{"compound": "CsHgBrI₂", "space_group": "P2₁/m, monoclinic", "system": "(110) slab, 10.2 Å thick", "method": "HISS", "electron affinity χ [eV]": 3.4}
{"compound": "BiRhBr₆", "space_group": "C2, monoclinic", "system": "atomically thin sheet, number of layers: 1", "method": "r²SCAN+rVV10", "electron affinity χ [eV]": 4.8}
{"compound": "U₂N₂Te", "space_group": "I4/mmm, tetragonal", "system": "(101) slab, 3.7 Å thick", "method": "HSE", "remark": "doubtful", "electron affinity χ [eV]": 1.8}
{"compound": "MgSn₂Sb₂", "space_group": "Cmc2₁, orthorhombic", "system": "(110) slab, 9.1 Å thick", "method": "HSE", "remark": "doubtful: this k-mesh is coarse for a metal", "electron affinity χ [eV]": 4.0}
{"compound": "Rb₂NaRhCl₆", "space_group": "P3̄m1, trigonal", "system": "(101̄0) slab, 12.0 Å thick", "method": "HSE", "electron affinity χ [eV]": 2.9}
{"compound": "CdZnSeTe", "space_group": "Cc, monoclinic", "system": "(010) slab, 12.9 Å thick", "method": "HSE", "electron affinity χ [eV]": 3.8}
{"compound": "HfZr2TiO8", "space_group": "Imm2", "system": "(010) surface, 10.1 Å film", "method": "GGA-PBEsol", "remark": "doubtful: a label or description may not fit the structure that was computed", "electron affinity χ [eV]": 5.0}
{"compound": "CoPS", "space_group": "Pmn2₁, orthorhombic", "system": "(110) slab, 13.3 Å thick", "method": "SCAN+rVV10", "electron affinity χ [eV]": 5.0}
{"compound": "BaTiS4", "space_group": "C2/c", "system": "(001) surface, 11.1 Å film", "method": "r²SCAN+D3(BJ)", "electron affinity χ [eV]": 3.9}
{"compound": "KLiTlSb", "space_group": "R3m", "system": "(11-20) surface, 9.4 Å film", "method": "HSE12", "electron affinity χ [eV]": 2.7}
{"compound": "Hf₂Sn₃S₉Se", "space_group": "Cm, monoclinic", "system": "atomically thin sheet, layer count 2", "method": "r²SCAN+D3(BJ)", "electron affinity χ [eV]": 5.3}
{"compound": "Cd₃Se₂Te", "space_group": "Cc, monoclinic", "system": "(010) slab, 7.6 Å thick", "method": "HISS", "electron affinity χ [eV]": 3.9}
{"compound": "KHS", "space_group": "R3m", "system": "(11-20) surface, 7.4 Å film", "method": "HISS", "electron affinity χ [eV]": 1.4}
{"compound": "SnGe₃", "space_group": "Pmm2, orthorhombic", "system": "(110) slab, 7.1 Å layer with hydrogen surface passivation", "method": "r²SCAN", "electron affinity χ [eV]": 3.5}
{"compound": "BaPdCl₄", "space_group": "Pbcn, orthorhombic", "system": "(010) slab, 18.6 Å thick", "method": "HISS", "electron affinity χ [eV]": 3.6}
{"compound": "Ca2Nb2O7", "space_group": "C2/m", "system": "(110) surface, 10.9 Å film", "method": "r²SCAN", "electron affinity χ [eV]": 2.5}
{"compound": "Hf2S3Se", "space_group": "P-3m1", "system": "sheet, 2 layers", "method": "vdW-DF3-opt2", "electron affinity χ [eV]": 5.5}
{"compound": "NiPSe₃", "space_group": "R3̄, rhombohedral", "system": "atomically thin sheet, layer count 2", "method": "HSE06+D3", "remark": "not the ground state", "electron affinity χ [eV]": 4.1}
{"compound": "RhGaSe₃", "system": "atomically thin sheet", "method": "GGA-PBEsol", "electron affinity χ [eV]": 4.7}
{"compound": "CdSnS₂", "space_group": "P6₃mc, hexagonal", "system": "(112̄0) slab, 9.9 Å thick", "method": "DFT-LDA", "electron affinity χ [eV]": 4.0}
{"compound": "K₂CdSnS₄", "space_group": "I4̄, tetragonal", "system": "(100) slab, 18.1 Å thick", "method": "DFT-LDA", "electron affinity χ [eV]": 4.2}
{"compound": "Li₃UO₄", "space_group": "I4/mmm, tetragonal", "system": "(100) slab, 4.4 Å thick", "method": "TASK", "electron affinity χ [eV]": 1.2}
{"compound": "LiFeCl₄", "space_group": "I4̄, tetragonal", "system": "(100) slab, 11.1 Å thick", "method": "GGA-PBEsol", "electron affinity χ [eV]": 6.5}
{"compound": "CeTi₂O₆", "space_group": "P3̄1m, trigonal", "system": "(101̄1) slab, 13.0 Å thick", "method": "GGA-PBEsol", "electron affinity χ [eV]": 5.4}
{"compound": "MgPb₃S₄", "space_group": "R3̄m, rhombohedral", "system": "(101̄0) slab, 5.8 Å thick", "method": "r²SCAN", "electron affinity χ [eV]": 4.4}
{"compound": "Ra₂Sn", "space_group": "Fm3̄m, cubic", "system": "(111) slab, 9.8 Å thick", "method": "HSEsol", "electron affinity χ [eV]": 2.0}
{"compound": "In4P3As", "space_group": "R3m", "system": "(11-20) surface, 10.5 Å film", "method": "HSE12", "electron affinity χ [eV]": 3.8}
{"compound": "SrSnS₂", "space_group": "Pmn2₁, orthorhombic", "system": "(100) slab, 8.3 Å thick", "method": "GGA-PBEsol", "electron affinity χ [eV]": 3.2}
{"compound": "Hg2ZnTe3", "space_group": "Cc", "system": "(010) surface, 20.3 Å film", "method": "HSE", "electron affinity χ [eV]": 4.3}
{"compound": "TiGeO₄", "space_group": "C2/m, monoclinic", "system": "(100) slab, 9.3 Å thick", "method": "DFT-LDA", "electron affinity χ [eV]": 4.4}
{"compound": "SrBiO2Cl", "space_group": "P21/m", "system": "(010) surface, 6.3 Å film", "method": "GGA-PBEsol", "electron affinity χ [eV]": 2.0}
{"compound": "Ge2SeTe", "space_group": "Pmc21", "system": "sheet, 2 layers", "method": "HSE", "remark": "doubtful: the cells may differ in a second way, such as a distortion that only some of them made, so their differences needn't come from the stated change", "electron affinity χ [eV]": 3.5}